Computed values

Q: What does r²SCAN ΔSCF give for a defect pair of a missing tellurium atom and sodium on the cadmium site in zinc blende CdTe [#216] (charge +1, atom: Te with 3 Cd at 2.79 to 2.81 Å and 1 Na at 2.95 Å, 3.0 Å from the defect) (remark: such values missed their lab check, which had only other elements)?
A: The core-level Te 3d binding-energy shift (relative to the perfect crystal) is -0.13 eV, the initial-state part of the Te 3d shift (relative to the perfect crystal) is -0.23 eV and the final-state (screening) part of the Te 3d shift (relative to the perfect crystal) is 0.10 eV.